With r2SCAN+U, we obtain for TiMn7Ca7SrO24 in R3m, rhombohedral a field gradient Vzz (Sr) of 0.18 ×10²¹ V/m², a field gradient's asymmetry (Sr) of 0.00, a quadrupole coupling size (Sr) of 1.33 MHz, a highest NQR line (Sr) of 0.222 MHz, a field gradient Vzz (Ti) of 0.126 ×10²¹ V/m² and a field gradient's asymmetry (Ti) of 0.00.
Calculations on CrScB4 in Pbam, orthorhombic with r2SCAN+SOC yield an orbital moments (spins along a, Cr) of -0.013 μB and an orbital moments (spins along b, Cr) of -0.013 μB.
With r²SCAN, we obtain for CoYSb2 in P4/nmm, tetragonal a sizes of spin moments (with spin-orbit coupling, Co) of 1.31 μB.
With r²SCAN, we obtain for Sn2GaY in I4/mmm, tetragonal a reflectance (450 nm) of 73 %, a reflectance (550 nm) of 73 %, a reflectance (633 nm) of 68 % and a reflectance (650 nm) of 68 %.
With r2SCAN shifted to the HSE06 gap, we obtain for TbYO4H2 in Pm, monoclinic a refractive index at long wavelengths of 1.83, an electronic permittivity of 3.36, a refractive index at 589 nm of 1.86, a birefringence at long wavelengths of 0.050, a birefringence at 589 nm of 0.052 and a Abbe number of 50.
Calculations on Tb2NdK3S6 in C2/m, monoclinic with r2SCAN+rVV10 yield a distance to the next valence band of 0.00 eV.
With r²SCAN, we obtain for Al4Pd2Sc3 in C2/m, monoclinic a resistivity times mean free path along worst axis of 28.6 ×10⁻¹⁶ Ω m².
Calculations on Al2Au3Ba in Cmcm, orthorhombic with r²SCAN yield a nearest neighbours (Au–Al) of 2.55 Å and a nearest neighbours (Ba–Au) of 3.42 Å.
With r²SCAN, we obtain for EuY2S4 in Pnma a formation energy of -2.45 eV/atom.
Calculations on AuAg2Ca6 in Immm, orthorhombic with r²SCAN yield a calculated band gap of 0.00 eV.
Calculations on AlGaY2C in P4/mmm, tetragonal with r²SCAN yield an elastic constant (C11) of 201 GPa, an elastic constant (C12) of 17.3 GPa, an elastic constant (C13) of 59.8 GPa, an elastic constant (C33) of 208 GPa, an elastic constant (C44) of 85.0 GPa and an elastic constant (C66) of 48.6 GPa.
Calculations on Sn3ZnPt2Ca2 in Cm, monoclinic with r²SCAN yield an absorption of a small sphere in water (400 to 700 nm) of 17 μm²/μm³ and an absorption of a small sphere in water (700 to 1350 nm) of 6.6 μm²/μm³.